Calculated properties

We ran PBE0-D3(BJ)//ωB97X-D3(BJ) on cleavage of the HfBr–Cl bond in gas-phase HfClBr (remark: not checked against measurements) and found that its BDE at 0 K is 5.29 eV.
When the gas-phase dissociation MoCp2Cl2 → MoCp2Cl + Cl is calculated with B2GP-PLYP-D3(BJ)//ωB97X-D3(BJ) (remark: not checked against measurements), the BDE at 0 K is 3.07 eV.
When the gas-phase dissociation AlHEt → AlH + C2H5 is calculated with PBE0-D3(BJ)//ωB97X-D3(BJ) (remark: not checked against measurements), the BDE at 0 K is 1.80 eV.
We ran r²SCAN-D4//ωB97X-D3(BJ) on the gas-phase dissociation ZrMeF → ZrMe + F (remark: not checked against measurements; a ground state's spin is unsure) and found that its BDE at 0 K is 6.81 eV.
When BaF → Ba + F (gas phase) is calculated with PBE0-D3(BJ)//ωB97X-D3(BJ) (remark: not checked against measurements), the BDE at 0 K is 6.00 eV.
When InCl(NH$_{2}$)(g) dissociating to InCl(g) and NH$_{2}$(g) is calculated with ωB97M-V//ωB97X-D3(BJ) (remark: not checked against measurements), the BDE at 0 K is 0.93 eV.
When cleavage of the SiClBr$_{2}$–Cl bond in gas-phase SiCl$_{2}$Br$_{2}$ is calculated with CCSD(T)//ωB97X-D3(BJ) (remark: not checked against measurements), the BDE at 0 K is 4.56 eV.
We ran CCSD(T)//ωB97X-D3(BJ) on cleavage of the MnOCl–Cl bond in gas-phase MnOCl$_{2}$ (remark: not checked against measurements; some of this molecule's thresholds have a large triples correction; spin-contaminated) and found that its BDE at 0 K is 2.94 eV.
When the gas-phase dissociation Zn(MeCp) → Zn + MeCp is calculated with ωB97M-V//ωB97X-D3(BJ) (remark: not checked against measurements), the BDE at 0 K is 0.53 eV.
When the gas-phase dissociation P(NMe2)2 → P(NMe2) + NMe2 is calculated with PBE0-D3(BJ)//ωB97X-D3(BJ) (remark: not checked against measurements), the BDE at 0 K is 2.74 eV.
When Fe(PF$_{3}$)$_{3}$(g) dissociating to Fe(PF$_{3}$)$_{2}$(g) and PF$_{3}$(g) is calculated with B2GP-PLYP-D3(BJ)//ωB97X-D3(BJ) (remark: not checked against measurements; spin-contaminated), the BDE at 0 K is 1.74 eV.
When cleavage of the WOCl$_{3}$(AsH$_{3}$)–Cl bond in gas-phase WOCl$_{4}$(AsH$_{3}$) is calculated with ωB97M-V//ωB97X-D3(BJ) (remark: not checked against measurements), the BDE at 0 K is 2.41 eV.
We ran ωB97M-V//ωB97X-D3(BJ) on the gas-phase dissociation NMe2Pr → CH2NMe2 + C2H5 (parent molecule: N,N-dimethylpropylamine) (remark: not checked against measurements) and found that its BDE at 0 K is 3.34 eV.
When cleavage of the ZnCl(AsH$_{3}$)–Cl bond in gas-phase ZnCl$_{2}$(AsH$_{3}$) is calculated with B2GP-PLYP-D3(BJ)//ωB97X-D3(BJ) (remark: not checked against measurements), the BDE at 0 K is 4.46 eV.
When the gas-phase dissociation c-C6H12 → C6H11 (SMILES [CH]1CCCCC1) + H (parent molecule: cyclohexane) is calculated with CCSD(T)//ωB97X-D3(BJ) (remark: not checked against measurements), the BDE at 0 K is 4.20 eV.
When LuI → Lu + I (gas phase) is calculated with B2GP-PLYP-D3(BJ)//ωB97X-D3(BJ) (remark: not checked against measurements; includes a large, rough spin-orbit shift; an atom's spin-orbit lowering may be too small), the BDE at 0 K is 4.22 eV.